Computed values

* Al$_2$SnTe in I$\bar{4}$2d, #122: DFT (LDA) Θ$_D$ (elastic) 267.8 K
* AuMgPd$_2$ in P4/mmm, #123: PET-OMat-S (machine-learned potential) (remark: without LO-TO splitting) highest phonon wavenumber at q = 0 (without LO–TO splitting) 226 cm^-1
* BaLi$_2$PSb in I4mm, #107, lattice parameters set to Li$_2$BaAsP values: DFT-PBEsol D(E) averaged from about 0.2 eV below to about 0.2 eV above E$_F$ 0.113 states/eV per atom
* BaNb$_2$O$_6$Sr in Fm$\bar{3}$m, #225: AM05 volume per atom 13.4 Å³/atom
* ordered Al$_{0.25}$In$_{0.75}$Se in Pm$\bar{3}$m, #221: MVS D(E) averaged from about 0.2 eV below to about 0.2 eV above E$_F$ 0.409 states/eV per atom
* Ir2Ni4In2BC in I4/mmm: SOGGA ΔE$_f$ -0.11 eV atom⁻¹
* P$_3$W$_2$ in P$\bar{6}$m2, #187: optPBE-vdW lowest zone-center optical phonon frequency (negative if imaginary) 106.6 cm^-1
* As$_2$Ga$_4$PSb in I$\bar{4}$, #82: DFT-HSE06 (remark: without LO-TO splitting) highest phonon wavenumber at q = 0 (without LO–TO splitting) 341 cm^-1